| compound | symmetry | case | method | remark | result |
|---|---|---|---|---|---|
| BaTi$_2$Ir$_2$ intermetallic | I4/mmm | - | PBEsol | without LO-TO splitting | highest Γ-point phonon frequency 290 cm-1 |
| ZnAlBO$_4$ | I$\bar{4}$ | at 4 GPa | r2SCAN | - | lowest optical phonon frequency at Γ (imaginary shown as negative) 190.5 cm-1; mean high-frequency relative permittivity 2.968; polarization-averaged long-wavelength refractive index 1.723; signed birefringence (n$_ε$ − n$_ω$) -0.005 |